Task: estimate the HSE06 ΔSCF on r²SCAN+rVV10 geometries result for an I atom (bonded to Ti; accepting an H bond from O; one of 2 alike) of intact adsorbed TiI4 on a-SiO₂ functionalized with OH at 4.1 groups/nm² (0.69 nm⁻² coverage) (remark: not checked against measurements; one small patch, and a learned potential made the glass; the surface is metastable, as it has a lower form).
Answer: core-level I 3d5/2 binding-energy shift (relative to I bonded to Ti in gaseous titanium tetraiodide) -1.40 eV